Simulation summary

intermetallic CaMg6Zn2 (P4/mmm) | r2SCAN | shear modulus μ 16 GPa | elastic modulus 43 GPa
barium zinc oxide BaZn2O3 (Cmc21) | an optimally tuned hybrid with spin-orbit coupling | theoretical bandgap 4.2 eV